DFT results

When Cr1 Fe8 W3 (P3m1) is calculated with PBE (remark: doubtful), the volume per atom is 12.0 Å³ per atom.